First-principles data

compound & space group & system & theory & remark & ¹⁷O Fermi contact term [MHz] & anisotropic ¹⁷O hyperfine coupling constant b (A∥ = a + 2b) [MHz] & ¹⁷O quadrupole coupling constant [MHz] & EFG asymmetry parameter η & spin density integrated over the atom's Voronoi cell [electrons] & l = 0 projected spin population in the atom's PAW sphere [electrons] \\
\hline
polar orthorhombic HfO$_2$ & No. 29 & W$_{Hf}$ defect, charge -2, spin 1, about C1 symmetry, nucleus: O with 3 Hf at 2.02 to 2.76 Å and 1 W at 2.09 Å, 2.09 Å from the atom with the most spin & hybrid DFT (HSE06) & this charge is never the stable one; the electron may be partly the host's own & 2.06 & 2.61 & -2.59 & 0.81 & 0.067 & -0.001 \\